{"compound": "HfPdAs", "space_group": "I4/mmm", "method": "r²SCAN", "volume-specific absorption cross-section σ_abs/V of a small sphere in H₂O (400–700 nm) [μm²/μm³]": 14, "volume-specific absorption cross-section σ_abs/V of a small sphere in H₂O (700–1350 nm) [μm²/μm³]": 5.7}
{"compound": "RhOsSc2", "space_group": "Fm-3m", "method": "r²SCAN", "volume-specific absorption cross-section σ_abs/V of a small sphere in H₂O (400–700 nm) [μm²/μm³]": 18, "volume-specific absorption cross-section σ_abs/V of a small sphere in H₂O (700–1350 nm) [μm²/μm³]": 6.4}
{"compound": "InHf3", "space_group": "I4/mmm", "method": "r²SCAN", "volume-specific absorption cross-section σ_abs/V of a small sphere in H₂O (400–700 nm) [μm²/μm³]": 15, "volume-specific absorption cross-section σ_abs/V of a small sphere in H₂O (700–1350 nm) [μm²/μm³]": 5.1}
{"compound": "BaYAu", "space_group": "P4/nmm", "method": "r²SCAN", "volume-specific absorption cross-section σ_abs/V of a small sphere in H₂O (400–700 nm) [μm²/μm³]": 26, "volume-specific absorption cross-section σ_abs/V of a small sphere in H₂O (700–1350 nm) [μm²/μm³]": 6.4}
{"compound": "Ag4SnTe5", "space_group": "I4/m", "method": "r2SCAN+rVV10", "volume-specific absorption cross-section σ_abs/V of a small sphere in H₂O (400–700 nm) [μm²/μm³]": 21, "volume-specific absorption cross-section σ_abs/V of a small sphere in H₂O (700–1350 nm) [μm²/μm³]": 8.0}
{"compound": "BaPt2Ge2", "space_group": "C2/m", "method": "r²SCAN", "volume-specific absorption cross-section σ_abs/V of a small sphere in H₂O (400–700 nm) [μm²/μm³]": 17, "volume-specific absorption cross-section σ_abs/V of a small sphere in H₂O (700–1350 nm) [μm²/μm³]": 5.5}
{"compound": "AlScB3", "space_group": "Cmcm", "method": "r²SCAN", "volume-specific absorption cross-section σ_abs/V of a small sphere in H₂O (400–700 nm) [μm²/μm³]": 14, "volume-specific absorption cross-section σ_abs/V of a small sphere in H₂O (700–1350 nm) [μm²/μm³]": 8.5}
{"compound": "CoTeS", "space_group": "P3m1", "method": "r2SCAN+rVV10", "volume-specific absorption cross-section σ_abs/V of a small sphere in H₂O (400–700 nm) [μm²/μm³]": 17, "volume-specific absorption cross-section σ_abs/V of a small sphere in H₂O (700–1350 nm) [μm²/μm³]": 6.9}
{"compound": "SrMg3In9", "space_group": "C2/m", "method": "r²SCAN", "volume-specific absorption cross-section σ_abs/V of a small sphere in H₂O (400–700 nm) [μm²/μm³]": 6.9, "volume-specific absorption cross-section σ_abs/V of a small sphere in H₂O (700–1350 nm) [μm²/μm³]": 2.1}
{"compound": "ZrScPTe", "space_group": "R3m", "method": "r²SCAN", "volume-specific absorption cross-section σ_abs/V of a small sphere in H₂O (400–700 nm) [μm²/μm³]": 15, "volume-specific absorption cross-section σ_abs/V of a small sphere in H₂O (700–1350 nm) [μm²/μm³]": 7.2}
{"compound": "full-Heusler PbPd2Sc", "method": "r²SCAN", "volume-specific absorption cross-section σ_abs/V of a small sphere in H₂O (400–700 nm) [μm²/μm³]": 18, "volume-specific absorption cross-section σ_abs/V of a small sphere in H₂O (700–1350 nm) [μm²/μm³]": 6.2}
{"compound": "Zn2Cu2Pd7", "space_group": "C2/m", "method": "r²SCAN", "volume-specific absorption cross-section σ_abs/V of a small sphere in H₂O (400–700 nm) [μm²/μm³]": 16, "volume-specific absorption cross-section σ_abs/V of a small sphere in H₂O (700–1350 nm) [μm²/μm³]": 4.7}
{"compound": "IrFe2", "space_group": "Cmcm", "method": "r²SCAN", "volume-specific absorption cross-section σ_abs/V of a small sphere in H₂O (400–700 nm) [μm²/μm³]": 12, "volume-specific absorption cross-section σ_abs/V of a small sphere in H₂O (700–1350 nm) [μm²/μm³]": 5.3}
{"compound": "PtFe2CrN", "space_group": "P4/mmm", "method": "r²SCAN", "volume-specific absorption cross-section σ_abs/V of a small sphere in H₂O (400–700 nm) [μm²/μm³]": 16, "volume-specific absorption cross-section σ_abs/V of a small sphere in H₂O (700–1350 nm) [μm²/μm³]": 4.4}
{"compound": "YLa2Si2", "space_group": "P4/mbm", "method": "r²SCAN", "volume-specific absorption cross-section σ_abs/V of a small sphere in H₂O (400–700 nm) [μm²/μm³]": 17, "volume-specific absorption cross-section σ_abs/V of a small sphere in H₂O (700–1350 nm) [μm²/μm³]": 5.2}
{"compound": "HoGa6", "space_group": "P4/nbm", "method": "r²SCAN", "volume-specific absorption cross-section σ_abs/V of a small sphere in H₂O (400–700 nm) [μm²/μm³]": 7.6, "volume-specific absorption cross-section σ_abs/V of a small sphere in H₂O (700–1350 nm) [μm²/μm³]": 2.5}